Simulation summary

We ran r2SCAN+D3(BJ) on triclinic NaC9H7O7 [P-1] (-1% uniaxial strain parallel to [001]) and found that its static dielectric constant is 4.
We ran HSE06 hybrid DFT on trigonal Cr2MoVN4 [P3m1] (P3m1 chemical order, 9% hetero-pairs) and found that its theoretical band gap is 0.0 eV.
We ran MS0 on rhombohedral Ga7AlAs2Sb6 [R3m] and found that its theoretical band gap is 0.0 eV.
When tetragonal MgZn4STe4 [I-4m2] is calculated with HSE06 hybrid DFT, the volume is 28 Å³/atom.
We ran HSE06 hybrid DFT on tetragonal CrMoN2 [P4/mmm] (under 9 GPa pressure) (remark: doubtful: the run may have ended in a false, metastable or unconverged electronic or spin state) and found that its largest spin moment on one atom is 2.664 μB.
When tetragonal PtAu8 [I4/mmm] is calculated with HSE06 hybrid DFT, the density of states within about 0.2 eV of the Fermi level is 0.236 states/eV per atom.
We ran SevenNet-0 (machine-learned potential) on CuCdF5 [C2/m] (remark: without LO-TO splitting) and found that its highest zone-center phonon frequency is 485 cm-1.
We ran PET-MAD-S 1.6 (machine-learned potential) on hexagonal HfZrSiP [P-6m2] and found that its lowest optical phonon at the zone centre (negative if imaginary) is 89.71 cm⁻¹.
We ran PET-OMat-S (machine-learned potential) on tetragonal Sr2PtAuGa12 [I4/mmm] and found that its volume is 21 Å³/atom.
We ran r2SCAN meta-GGA on orthorhombic NTe [Cmcm] (starting from the P21/c structure) (remark: doubtful: it includes the strain energy of another functional's geometry) and found that its formation energy is 0.9 eV/atom.
We ran EAM (force field) on tetragonal Ti4PdCu [P4/mmm] (in the unit cell of Zr4PdCu) and found that its elastic constant C11 is 81.67 GPa, its elastic constant C12 is 62.23 GPa, its elastic constant C13 is 66.97 GPa, its elastic constant C33 is 57.68 GPa and its elastic constant C44 is 32.43 GPa.
We ran PBEsol+DMFT on tetragonal ZrRe2Pd9 [P4/mmm] and found that its largest lasting moment of a d shell in the paramagnet is 0.048 μB, its largest instantaneous moment of a d shell is 0.795 μB and its mass enhancement of the quasiparticles is 1.020.